Si [C2/m, monoclinic], +1.6% biaxial strain in the (001) plane
functional: PET-OMat-S (machine-learned potential)
remark: without LO-TO splitting
top zone-centre optical mode: 515 cm^-1
expt.: unstrained Si (Fd-3m): highest zone-centre phonon 520 cm⁻¹ (Raman scattering)